Computed values

one In adatom on free-standing monolayer 1H-MoS<sub>2</sub> with one Mo replaced by Re
functional: r2SCAN+rVV10
remark: this method missed its lab check
binding energy (at its deepest site, against the free atom, positive if bound): 1.67 eV
energy relative to the free atom (at the transition state for passing through): 4.20 eV
energy relative to bulk In (at its deepest site): 0.97 eV
energy relative to bulk In (at the transition state for passing through): 6.84 eV
energy relative to an adatom on the pristine sheet (at its deepest site): -0.27 eV
energy relative to an adatom on the pristine sheet (at the transition state for passing through): 5.60 eV

the gas-phase reaction Sb(SH)3 → Sb(SH)2 + SH
functional: PBE0-D3(BJ)
Sb-S distance to the leaving ligand in the reactant: 2.430 Å
total Wiberg-Mayer bond order to the leaving ligand: 0.93
relaxed force constant of the bond that breaks: 169 N/m
Bader charge on the leaving ligand in the reactant: -0.41 e
electronic dissociation energy to unrelaxed fragments: 260 kJ/mol

reaction Ti(CH3CH(CH3)OH)(CH3CH(CH3)O)3N* → Ti(CH3CH(CH3)O)3N* + CH3CH(CH3)OH* on N/Ti-terminated TiN(100)
functional: r2SCAN+rVV10//rev-vdW-DF2
remark: this method puts whole depositions too far uphill
reaction energy (each species adsorbed separately): 0.11 eV

amorphous InGaZnO4 (cooled at 270 K/ps), O atom (of a hydroxyl; neighbours Ga at 1.87 Å (which has 4 O), In at 2.26 Å (6 O); H at 0.983 Å; 0.98 Å from the defect) at interstitial H (charge +1; as a hydroxyl; nearest metals Ga at 2.4 Å, Ga at 2.6 Å, In at 2.7 Å, In at 2.8 Å and Ga at 2.9 Å)
functional: r2SCAN meta-GGA
remark: such values missed their lab check; a learned potential made the glass; the sign means little, as η is near 1
quadrupole coupling C_Q of ¹⁷O: 5.58 MHz
field-gradient asymmetry η: 0.85

low-cristobalite SiO<sub>2</sub>(101) with 4.9 single silanol groups per square nanometre, reaction O-MoCl4* + BH3 → O-MoHCl3* + BH2Cl (ligand swap with a co-reactant; following O-H* + MoCl5 → O-MoCl4* + HCl; the grafted Mo is bonded to one O of the surface), 1.63 nm² cell
functional: transition-state theory on r2SCAN+rVV10
remark: not checked against measurements; the products lie above the transition state
log10 of the rate of crossing the barrier in s⁻¹ (from the gas at 1 Torr, per free site, 300 °C): 4.9
log10 of the rate of crossing the barrier in s⁻¹ (from the gas at 1 Torr, per free site, 400 °C): 4.6
log10 of the rate constant of crossing the barrier in s⁻¹ (from the adsorbed state, 100 °C): 4.8
log10 of the rate constant of crossing the barrier in s⁻¹ (from the adsorbed state, 200 °C): 6.7
log10 of the rate constant of crossing the barrier in s⁻¹ (from the adsorbed state, 300 °C): 8.0
log10 of the rate constant of crossing the barrier in s⁻¹ (from the adsorbed state, 400 °C): 8.9

Si, substitutional selenium impurity (Se<sub>Si</sub>), charge +2, atom: Se with 4 Si at 2.51 Å, part of the defect
functional: r2SCAN ΔSCF
remark: such values missed their lab check, which had only other elements; one k-point can split like atoms by about 0.3 eV
initial-state part of the Se 3d shift (relative to Se on Si's site at charge 0): 1.25 eV

tetragonal Mo<sub>2</sub>N (#141), random vacancies on the Mo sublattice, 3.1 per 100 lattice sites, or 5% of the Mo sites
functional: GGA-PBEsol
remark: the perfect host distorts too; even the perfect host changes shape in PBEsol, so it may not keep this structure
shortest distance from N to the nearest N: 2.71 Å
shortest distance from N to the nearest Mo: 1.96 Å
shortest distance from Mo to the nearest Mo: 2.59 Å

zinc blende GaN co-doped with 16.7% Ca and 16.7% Ti on the cation sites, stress-free, one quasi-random Ga32Ca8Ti8N48 cell
functional: HSE06 on r2SCAN+rVV10 geometries
remark: not checked against measurements
energy relative to the wurtzite phase: 48.0 meV per formula unit

single gas-phase pair of neutral Pd and Ta atoms, lowest electronic state found, classical scattering by the repulsive part of the potential, by centre-of-mass energy
functional: scalar-relativistic CCSD(T)
remark: not checked against measurements; less sure, as one determinant describes the pair poorly
momentum-transfer cross section (at 100 eV): 4.85 Å²
momentum-transfer cross section (at 300 eV): 3.26 Å²
momentum-transfer cross section (at 1000 eV): 1.95 Å²
momentum-transfer cross section (at 3000 eV): 1.11 Å²

gas-phase dissociative ionization e⁻ + AcOMe → CH3OCO⁺ + CH3 + 2 e⁻, parent molecule: methyl acetate
functional: r2SCAN-D4//ωB97X-D3(BJ)
thermochemical threshold energy at 0 K: 11.21 eV

Ga adatom on free-standing 1H-MoS<sub>2</sub> monolayer with a θ = 21.8° 5-7 tilt GB featuring S-S bonds
functional: r2SCAN+rVV10
remark: this method missed its lab check
binding energy (at its deepest site, against the free atom, positive if bound): 2.56 eV
energy relative to the free atom (at the transition state for passing through): -1.34 eV
energy relative to bulk Ga (at its deepest site): 0.47 eV
energy relative to bulk Ga (at the transition state for passing through): 1.69 eV
energy relative to an adatom on the pristine sheet (at its deepest site): -1.14 eV
energy relative to an adatom on the pristine sheet (at the transition state for passing through): 0.07 eV

Ce-doped antipolar orthorhombic Pbca Hf<sub>0.5</sub>Zr<sub>0.5</sub>O<sub>2</sub> with 9.38% of the cation sites occupied by Ce, stress-free, one quasi-random Zr15Hf14Ce3O64 cell
functional: r2SCAN+rVV10
remark: not checked against measurements
energy relative to the polar Pca21 phase: -10.7 meV per formula unit